{"compound": "orthorhombic AuAg2CuIn12", "space_group": "No. 25", "system": "(100) in-plane biaxial strain of -0.8%", "method": "PBEsol", "remark": "doubtful", "energy relative to the unstrained cell [meV/atom]": 0.720}
{"compound": "orthorhombic VTa2NbC4", "space_group": "No. 25", "system": "-2.25% [100] uniaxial strain", "method": "PBEsol", "energy relative to the unstrained cell [meV/atom]": 8.462, "uniaxial stress, positive in tension [GPa]": -11.34}
{"compound": "monoclinic PtNi3Si4", "space_group": "No. 6", "system": "under biaxial strain of +1.5% in the (001) plane, other dimensions fixed", "method": "GFN1-xTB (tight binding)", "remark": "doubtful: it relaxed to a cell whose proportions differ from the given one's by over 8%", "energy relative to the unstrained cell [meV/atom]": 4.072, "mean in-plane stress, positive in tension [GPa]": 2.640}
{"compound": "monoclinic GaAlN2", "space_group": "No. 8", "system": "(010) in-plane biaxial strain of -1%", "method": "CHGNet 0.3.0 (machine-learned potential)", "energy relative to the unstrained cell [meV/atom]": 2.002, "mean in-plane stress, positive in tension [GPa]": -2.758}
{"compound": "orthorhombic RuWO5", "space_group": "No. 38", "system": "(100) in-plane biaxial strain of -1.5%", "method": "LDA", "remark": "doubtful: it includes the strain energy of another functional's geometry", "energy relative to the unstrained cell [meV/atom]": 3.705}
{"compound": "rhombohedral Co8GeSi7", "space_group": "No. 146", "system": "applied [0001]–[1-100] shear of +5.4%", "method": "PBEsol", "energy relative to the unstrained cell [meV/atom]": 11.64, "shear stress [GPa]": 6.410}
{"compound": "monoclinic Ga3As2Sb", "space_group": "No. 8", "system": "+0.8% [001] uniaxial strain", "method": "PBE", "energy relative to the unstrained cell [meV/atom]": 0.442, "uniaxial stress, positive in tension [GPa]": 0.720}
{"compound": "monoclinic In2Ga3AlSb6", "space_group": "No. 8", "system": "applied [010]–[100] shear of +1.2%", "method": "r²SCAN", "energy relative to the unstrained cell [meV/atom]": 0.456, "shear stress [GPa]": 0.372}
{"compound": "rhombohedral lithium niobate", "space_group": "No. 161", "system": "(10-10) in-plane biaxial strain of +1.6%", "method": "PET-OMAD-S (machine-learned potential)", "energy relative to the unstrained cell [meV/atom]": 3.897, "mean in-plane stress, positive in tension [GPa]": 3.597}
{"compound": "monoclinic Rb4Pd3Ni3S8", "space_group": "No. 5", "system": "(001) in-plane biaxial strain of -1%", "method": "r2SCAN+rVV10", "energy relative to the unstrained cell [meV/atom]": 0.764, "mean in-plane stress, positive in tension [GPa]": -0.527}
{"compound": "rhombohedral MnBi2Te4", "space_group": "No. 166", "system": "+3% [11-20] uniaxial strain", "method": "PET-OMat-S+D3(BJ) (machine-learned potential)", "remark": "not the ground state", "energy relative to the unstrained cell [meV/atom]": 3.542, "uniaxial stress, positive in tension [GPa]": 1.234}
{"compound": "tetragonal titanium aluminide", "space_group": "No. 129", "system": "+3% [110] uniaxial strain", "method": "RPBE", "remark": "doubtful", "energy relative to the unstrained cell [meV/atom]": 3.568}